Calculated properties

pyrite-type SiN2, Au on the Si site, 1 of 8 replaced by HSE06 => calculated largest spacing between adjacent energy levels near the Fermi level 2.660 eV, net spin magnetisation per cell 1 μ_B, maximum local spin moment 0.344 μ_B
Mg2PbMnO6 (space group R3, rhombohedral), Sb on the Pb site, 1 of 4 replaced by HSE06 => net spin magnetisation per cell 13 μ_B
TaNb2W8 (space group C2/m, monoclinic) by PET-MAD-S 1.6 (machine-learned potential) => G_Hill 99.68 GPa, modulus of elasticity (Hill average) 256.7 GPa, Poisson's ratio (Voigt–Reuss–Hill average) 0.288, aggregate compressional wave velocity V_P 4.458 km/s, shear sound speed (polycrystalline) 2.433 km/s, θ_D^el 317.5 K
WCo3, (100) thin film, t_film ≈ 8 Å, surface ∥ parent {0001}_hex by HISS => near-Fermi-level density of states (DOS, window half-width ≈ 0.2 eV) 0.220 states/eV per atom, degree of spin polarisation around E_F 22.74 %, maximum local spin moment 1.891 μ_B
chalcopyrite ZnSnAs2 (space group I-42d, tetragonal), Mn on the Zn site, 1 of 8 replaced by r²SCAN => cell length a 5.884 Å, lattice constant c 11.76 Å, average of the 4 shortest interatomic distances from the doping site 2.519 Å, relative change in volume per atom 0.622 %
Ag2ZrCl6 (space group R-3, rhombohedral), (10-11) facet, 10.9 Å thin film by mBEEF => ionization energy 7.30 eV
MgAg2SnSe4 (space group I-42m), Cd substituting for Ag, 1 in 10 by r²SCAN => cell length a 5.976 Å, lattice constant c 12.41 Å, average of the 4 shortest interatomic distances from the doping site 2.662 Å, relative change in volume per atom 1.017 %
NiFe2Se4 (space group C2/m, monoclinic) by PBEsol => near-Fermi-level density of states (DOS, window half-width ≈ 0.2 eV) 0.781 states/eV per atom, degree of spin polarisation around E_F 5.96 %, maximum local spin moment 0.706 μ_B
MoPd3 (space group I4/mmm, tetragonal) by PBEsol => volume 14.5 A^3/atom
Ca2Ir4ZnGa3 (space group P-4m2) by rSCAN => near-Fermi-level density of states (DOS, window half-width ≈ 0.4 eV) 0.358 states/eV per atom
BaSiSe3 (space group C2/m) by LDA (remark: doubtful: it includes the strain energy of another functional's geometry) => ΔE_f -1.11 eV atom⁻¹
Sc4ZrRh5 (space group P4/mmm, tetragonal), (110) facet, 9.1 Å thin film by BEEF-vdW => work function 4.14 eV
YScTi2V2Ir4 (space group C222, orthorhombic) by LDA => near-Fermi-level density of states (DOS, window half-width ≈ 0.4 eV) 0.765 states/eV per atom, ΔE_mix vs. I-4m2 YTiVIr2 and I-4m2 ScTiVIr2 2.893 meV/atom
MgZn3Ag2F10 (space group Cm, monoclinic) by PBEsol => average electronic part of the relative permittivity 2.720, polarization-averaged long-wavelength refractive index 1.649
Th2NSbO (space group I-4m2, tetragonal), (100) facet, 12.0 Å thin film by HSE06 => calculated VBM–CBM gap 0.00 eV
BaY2O4 (space group Cmcm) by HSE06 => calculated largest spacing between adjacent energy levels near the Fermi level 4.411 eV, calculated HOMO-LUMO gap 4.411 eV
Ba2LaAg6 (space group P6/mmm) by PBEsol (remark: without LO-TO splitting) => maximum zone-center phonon frequency (no LO-TO splitting) 158 cm⁻¹
RuSn4 (space group Ccce, orthorhombic), (010) facet, 11.8 Å thin film by optB86b-vdW => near-Fermi-level density of states (DOS, window half-width ≈ 0.2 eV) 0.733 states/eV per atom
LiPoO2Br (space group P21/m), (001) surface, 14.3 Å film by PBEsol => electron affinity 4.06 eV
In2Al (space group Fddd), (010) surface, 7.2 Å film by vdW-DF => near-Fermi-level density of states (DOS, window half-width ≈ 0.2 eV) 0.527 states/eV per atom
Zr3Mn8Ga (space group P3m1, trigonal), neutral Mn vacancy (next to 6 Mn), simulation box of 36 atoms by HSE06 (remark: doubtful: the cells may be in different spin or electronic states, so their differences needn't come from the stated change) => net spin magnetisation per cell 67.52 μ_B, maximum local spin moment 3.638 μ_B
Ta2Ru5Co (space group P4/mmm, tetragonal), neutral Ru vacancy (next to 8 Ru and 4 Ta), vs. pure elements, 32 atoms/cell by MACE-MPA-0 (machine-learned potential) => E_f 2.44 eV
CrPd5P (space group P4/mmm, tetragonal), neutral antisite P on the Cr sublattice, vs. pure elements, 28 atoms/cell by r²SCAN => E_f 0.21 eV
Be2Zn3SSe4 (space group I-4m2), Te substituting for S, 1 in 5 by r2SCAN+D3(BJ)-ATM (remark: doubtful: it includes the strain energy of another functional's geometry) => ΔE_sub 1.38 eV